DFT results

1. adsorbate-free Ir(111), surface Ir atom (bonded to 9 Ir, and to C and Ru of the adsorbate; 0.2 Å above the adsorbate-free surface's top heavy atom; one of 2 alike) beside intact adsorbed RuCp2, adsorbate coverage of 0.98 per nm²: RPBE ΔSCF on r2SCAN+rVV10 geometries (remark: its lab check passed, but had no case like this; partly dissociated, with a bond stretched by over 18%; at best metastable, as a reacted form is lower) Ir 4f7/2 core-electron binding energy (CEBE) from EF on a scale anchored to one measured line 60.51 eV, Ir 4f7/2 core-level shift with respect to the substrate line -0.30 eV